Formula  Space group  Case  Functional  Result
Zn₂HfSnN₄  Pc, monoclinic  -  PBE  electron effective mass 0.21 m_e
CdCoO₃  P4/mmm, tetragonal  at 8 GPa  WC  density of states within about 0.2 eV of the Fermi level 0.621 states/eV per atom; spin polarisation near the Fermi level -74.19 %; largest spin moment on one atom 1.599 μB